{"formula": "YHf2Ir3", "sg": "P4/mmm", "xc": "DFT-r2SCAN", "rigidity modulus [GPa]": 34.6, "E [GPa]": 97.3, "Poisson's ratio ν": 0.41, "crystallographic density Dx [g/cm3]": 15.4, "B [GPa]": 174, "universal anisotropic index": 5.8}
{"formula": "SmNi4Sn2", "sg": "I4/mcm", "xc": "DFT-r2SCAN", "rigidity modulus [GPa]": 34.2, "E [GPa]": 94.7, "Poisson's ratio ν": 0.38, "crystallographic density Dx [g/cm3]": 9.10, "B [GPa]": 136, "universal anisotropic index": 4.1}
{"formula": "TaNbFe", "sg": "Ima2", "xc": "DFT-r2SCAN", "rigidity modulus [GPa]": 59.1, "E [GPa]": 161, "Poisson's ratio ν": 0.36, "crystallographic density Dx [g/cm3]": 11.5, "B [GPa]": 193, "universal anisotropic index": 0.10}
{"formula": "IrZn3", "sg": "Pmmn", "xc": "DFT-r2SCAN", "rigidity modulus [GPa]": 47.5, "E [GPa]": 129, "Poisson's ratio ν": 0.36, "crystallographic density Dx [g/cm3]": 11.8, "B [GPa]": 154, "universal anisotropic index": 1.0}
{"formula": "C22H22O4", "sg": "P-1", "xc": "r²SCAN+rVV10", "rigidity modulus [GPa]": 5.4, "E [GPa]": 14.3, "Poisson's ratio ν": 0.33, "crystallographic density Dx [g/cm3]": 1.39, "B [GPa]": 12.4, "universal anisotropic index": 8.9}
{"formula": "Sc3Pd2PtGa3", "sg": "P-62m", "xc": "DFT-r2SCAN", "rigidity modulus [GPa]": 38.7, "E [GPa]": 105, "Poisson's ratio ν": 0.36, "crystallographic density Dx [g/cm3]": 8.05, "B [GPa]": 119, "universal anisotropic index": 0.87}
{"formula": "TiNb2As", "sg": "I-4", "xc": "DFT-r2SCAN", "rigidity modulus [GPa]": 60.2, "E [GPa]": 162, "Poisson's ratio ν": 0.35, "crystallographic density Dx [g/cm3]": 7.53, "B [GPa]": 175, "universal anisotropic index": 1.0}
{"formula": "CaLaSi2", "sg": "Cmcm", "xc": "DFT-r2SCAN", "rigidity modulus [GPa]": 41.6, "E [GPa]": 101, "Poisson's ratio ν": 0.21, "crystallographic density Dx [g/cm3]": 3.93, "B [GPa]": 53.6, "universal anisotropic index": 0.87}